formula & space group & theory & result \\
\hline
inverse spinel magnesium orthostannate & Imma, No. 74 & r²SCAN & rms displacement at 298 K (O, a) 0.072 Å; rms displacement at 298 K (O, b) 0.069 Å; rms displacement at 298 K (O, c) 0.070 Å \\
monoclinic calcium hafnium sulfide (Ca2Hf3S8) & C2/m, No. 12 & r²SCAN & rms displacement at 298 K (Ca, a) 0.101 Å; rms displacement at 298 K (Ca, b) 0.110 Å; rms displacement at 298 K (Ca, c) 0.113 Å; rms displacement at 298 K (Hf, a) 0.099 Å; rms displacement at 298 K (Hf, b) 0.092 Å; rms displacement at 298 K (Hf, c) 0.093 Å \\
omega-hafnium metal & - & r²SCAN & rms displacement at 298 K (Hf, c) 0.066 Å; rms displacement at 298 K (Hf, perpendicular to c) 0.075 Å \\
Ca2ZnMoO6 & R3 & r²SCAN & rms displacement at 298 K (O, c) 0.100 Å; rms displacement at 298 K (O, perpendicular to c) 0.090 Å \\